Simulation summary

Calculations on a RhNaRb<sub>2</sub>Cl<sub>6</sub>(11-20) slab (space group P-3m1) (10.4 Å thick film) with SG4 yield a specific surface energy of 0.1 J/m².